Computed values

Formula & Symmetry & Case & Method & Work function [eV] \\
\hline
MgYRu & Cmcm & (010) surface, 4.5 Å film & PBEsol & 3.46 \\